1. GaGeTe on MoSi2N4: HSE06 with r2SCAN's spin-orbit shift computed energy gap of MoSi$_{2}$N$_{4}$ 2.396 eV, computed energy gap of GaGeTe 1.585 eV
2. GaAs$_{0.5625}$P$_{0.4375}$/Al$_{0.875}$Ga$_{0.125}$As$_{0.4375}$P$_{0.5625}$ interface, coherently strained to (001)-oriented GaAs$_{0.1875}$P$_{0.8125}$: HSE06+SOC band offset CBM(Al$_{0.875}$Ga$_{0.125}$As$_{0.4375}$P$_{0.5625}$) − CBM(GaAs$_{0.5625}$P$_{0.4375}$) -0.513 eV, band offset VBM(GaAs$_{0.5625}$P$_{0.4375}$) − VBM(Al$_{0.875}$Ga$_{0.125}$As$_{0.4375}$P$_{0.5625}$) 0.602 eV, computed energy gap of GaAs$_{0.5625}$P$_{0.4375}$ 1.848 eV, computed energy gap of Al$_{0.875}$Ga$_{0.125}$As$_{0.4375}$P$_{0.5625}$ 1.937 eV
3. H_i at the ZrB$_{2}$(0001)/GaN(0001) interface, 2.85×10¹⁴ cm⁻²: DFT (r2SCAN) (remark: a lone dopant may differ; an idealized interface; this method failed its lab check on Si and Ge) energy of the interstitial configuration in the interior of the GaN layer, measured from the primary interface site 3.12 eV, ΔE (interface interstitial minus main interface site) 0.00 eV, energy of the interstitial configuration in the interior of the ZrB$_{2}$ layer, measured from the primary interface site 1.85 eV
4. BaAu$_{2}$O$_{4}$(100) on a NaO(0001) substrate: r2SCAN+rVV10 work of separation (WoS) 1.94 J m-2, minimum interfacial distance 2.01 Å, interface dipole 2.07 eV